HSE06 run on 3C-SiC, Re at the C position finished: dNN(Re–Si) at q = 0 = 2.19 Å, magnitude of the Re displacement from its lattice site for defect charge 0 = 1.03 Å